Simulation summary

r²SCAN with HSE06 band edges predicts that an yttrium monovacancy (VY) in pyrochlore yttrium pyrogermanate in Fd-3m has an ε(3+/0) − Ev of 0.81 eV, an Ec − ε(3+/0) of 4.38 eV, an ε(2−/3−) − Ev of 1.75 eV and an Ec − ε(2−/3−) of 3.44 eV.
r2SCAN meta-GGA gives scheelite scandium vanadate a shortest V–O bond length of 1.73 Å and a shortest Sc–O bond length of 2.19 Å.
r2SCAN meta-GGA predicts that a self-localized hole in AsCdGaS in R3m (remark: no self-trapped carrier was found) has an E_trap of 0.00 eV.
r2SCAN meta-GGA predicts that a (021)-oriented BiZr surface in Cmcm (top layer Bi, then Zr and Zr) has a work function of 3.99 eV.
r²SCAN+rVV10 gives BiSb3Te6 in R3m an energy above the convex hull of 0.0 meV/atom, a cohesive energy (E_coh) of 2.76 eV atom⁻¹, a D_calc of 6.66 g/cc and a ΔHf (incl. SOC) of -0.140 eV atom⁻¹.
r²SCAN+rVV10 gives the random-alloy phase of Sr0.756Pb0.244Se in Fm-3m a mean Pb–Se NN distance of 3.11 Å and a mean Sr–Se NN distance of 3.11 Å.
r²SCAN+rVV10 predicts that a random alloy of SnSe1.741Te0.259 in P-3m1 has an E_mix of 8.1 meV/atom, a solid-solution interaction parameter W of 0.108 eV per shared site, a D_calc of 5.87 g/cc and a departure of the cell volume from Vegard's law (positive if larger) of 0.8 %.
r²SCAN with HSE06 band edges predicts that an oxygen monovacancy (VO) in novgorodovaite (Ca2(C2O4)Cl2·2H2O) (Wyck. 4h, x/a = 0, y/b = 0.19, z/c = 0.5, μi fixed by equilibrium with the decomposition phases) has a formation energy for EF in the middle of the band gap of 1.65 eV.